compound, symmetry, system, method, remark, ⁹¹Zr anisotropic hyperfine coupling constant b (A∥ = a + 2b) [MHz]
monoclinic ZrO2, P21/c, "vacancy of Zr, charge -1, spin 1/2, about C1 symmetry, nucleus: Zr with 7 O at 2.03 to 2.29 Å, 3.13 Å from the atom with the most spin", HSE06, the state is in doubt; the isotropic part lacks core polarization, -0.67
HfZrO4, Pc, "Ti on Hf's site, polar orthorhombic phase, Hf and Zr in alternate (001) planes, charge +1, spin 1/2, about C1 symmetry, nucleus: Zr with 7 O at 2.03 to 2.29 Å, 2.29 Å from the atom with the most spin", DD-PBE0 on HSE06 geometries, "hardly checked against measurements for such a metal; a lower, rearranged state exists; the isotropic part lacks core polarization", -0.68